Calculated properties

Ba3ZrHf2O9 (P4/mmm), V substituting for Hf, 1 in 4 / DFT-LDA (remark: doubtful) / total spin magnetic moment of the cell 1.001 μ_B
InScNP (R3m), neutral P vacancy, 28-atom cell / DFT (PBEsol) / total spin magnetic moment of the cell 0.973 μ_B / maximum site-projected spin moment 0.160 μ_B
trigonal ordered Sn<sub>0.25</sub>Si<sub>0.75</sub>C (P3m1), point defect Bi<sub>Sn</sub>, 1/4 substitution / HSE06 hybrid DFT (remark: doubtful) / total spin magnetic moment of the cell 0.500 μ_B / maximum site-projected spin moment 0.136 μ_B
marcasite-type RuTe2 (Pnnm), Ta substituting for Ru, 1 in 8 / WC (remark: doubtful) / total spin magnetic moment of the cell 0.149 μ_B / maximum site-projected spin moment 0.045 μ_B
cubic Be<sub>4</sub>TeO<sub>7</sub> (F-43m), point defect v<sub>Be</sub><sup>0</sup>, calculated in a cell of 48 atoms / r2SCAN meta-GGA / total spin magnetic moment of the cell 2 μ_B / maximum site-projected spin moment 0.278 μ_B
trigonal HfSnS<sub>4</sub> (P3m1), point defect Cl<sub>S</sub> (site 1 of 4), 1/16 substitution / PBE+D3(BJ) (remark: doubtful) / total spin magnetic moment of the cell 0.334 μ_B / maximum site-projected spin moment 0.056 μ_B
trigonal ZrSnS<sub>2</sub>Se<sub>2</sub> (P3m1), point defect As<sub>S</sub> (site 1 of 2), doped with 12.5% arsenic / DFT-LDA (remark: doubtful) / total spin magnetic moment of the cell 0.012 μ_B / maximum site-projected spin moment 0.002 μ_B
tetragonal ordered Hf<sub>0.75</sub>Ti<sub>0.25</sub>O<sub>2</sub> (I-42m), point defect H<sub>i</sub><sup>0</sup>, calculated in a cell of 24 atoms / DFT (PBEsol) / total spin magnetic moment of the cell 1 μ_B / maximum site-projected spin moment 0.541 μ_B
GeSe2, In substituting for Ge in a sheet, 1 in 12 / HSEsol / total spin magnetic moment of the cell 1 μ_B / maximum site-projected spin moment 0.034 μ_B
tetragonal MnCoPt<sub>3</sub>Ni<sub>3</sub> (P-4m2), point defect Pt<sub>Co</sub><sup>0</sup>, calculated in a cell of 32 atoms / DFT-LDA (remark: doubtful) / total spin magnetic moment of the cell 2.99 μ_B
In5AlN6 (P3m1), O substituting for N (site 4 of 6), 1 in 24 / DFT (PBE) (remark: doubtful: the moment doesn't fit the electron count, so bands are partly filled on this k-mesh) / total spin magnetic moment of the cell 0.563 μ_B / maximum site-projected spin moment 0.019 μ_B
rhombohedral ordered Sc<sub>0.5</sub>In<sub>0.5</sub>N (R-3m), point defect v<sub>N</sub><sup>0</sup>, calculated in a cell of 28 atoms / DFT (PBE) (remark: doubtful) / total spin magnetic moment of the cell 0.069 μ_B / maximum site-projected spin moment 0.004 μ_B
Ge<sub>4</sub>P<sub>2</sub>BrCl, point defect C<sub>P</sub> (site 1 of 2) in a sheet, doped with 12.5% carbon / r2SCAN meta-GGA (remark: doubtful: the moment doesn't fit the electron count, so bands are partly filled on this k-mesh) / total spin magnetic moment of the cell 0.556 μ_B / maximum site-projected spin moment 0.054 μ_B
rhombohedral NaYS<sub>2</sub> (sodium yttrium sulfide) (R-3m), point defect v<sub>Y</sub><sup>0</sup>, calculated in a cell of 28 atoms / r2SCAN meta-GGA (remark: doubtful) / total spin magnetic moment of the cell 3.001 μ_B
rhombohedral ordered Ge<sub>0.5</sub>Si<sub>2.5</sub>N<sub>4</sub> (R-3m), point defect v<sub>N</sub><sup>0</sup> (next to 4 Si), calculated in a cell of 28 atoms / DFT (PBE) (remark: doubtful: the moment doesn't fit the electron count, so bands are partly filled on this k-mesh) / total spin magnetic moment of the cell 0.618 μ_B / maximum site-projected spin moment 0.058 μ_B
rhombohedral ordered Al<sub>1.5</sub>Ga<sub>0.5</sub>O<sub>3</sub> (R3), point defect Ti<sub>Ga</sub>, 1/4 substitution / DFT (PBEsol) / total spin magnetic moment of the cell 0.999 μ_B / maximum site-projected spin moment 0.859 μ_B